DFT results

With r²SCAN+rVV10, we obtain for DySF (P4/nmm, #129) a formation energy per atom of -3.4 eV per atom.

With DFT-r2SCAN, we obtain for Sc2MgB4N (R-3m) a formation energy per atom of -0.9 eV per atom.

With DFT-r2SCAN, we obtain for Ba3Al2ThO8 (P21/c) a formation energy per atom of -3.3 eV per atom.

Calculations on Be5Si2N6 (Pmm2, #25) with DFT-r2SCAN yield a formation energy per atom of -1.3 eV per atom.

Calculations on In3AuPt2Zr3Li2 (I-4m2, #119) with HSEsol yield a formation energy per atom of -0.8 eV per atom.

With optB86b-vdW, we obtain for anti-CdI2-type Ti2O a formation energy per atom of -2.0 eV per atom.

Calculations on Nb2SrO4 (Pbcm, #57) with DFT-r2SCAN yield a formation energy per atom of -2.9 eV per atom.

With DFT-r2SCAN, we obtain for BeO (F-43m, #216) a formation energy per atom of -3.0 eV per atom. Experimentally, BeO (P63mc) has a formation enthalpy of -610.9 kJ/mol, or -3.166 eV/atom (298 K).

Calculations on Na4NiPdC12 (P4/mmm) with DFT-HSE06 yield a formation energy per atom of 0.8 eV per atom.

Calculations on NdN (R3m, #160) with optB86b-vdW yield a formation energy per atom of -1.6 eV per atom. Measurements on NdN (rock salt, Fm-3m) find a formation enthalpy of -327 kJ/mol, or -1.69 eV/atom.

Calculations on GaSiAsSe (R3m, #160) with r²SCAN+D4 yield a formation energy per atom of -0.4 eV per atom.

With DFT-r2SCAN, we obtain for In2MgP12N22 (Pm, #6) a formation energy per atom of -0.5 eV per atom.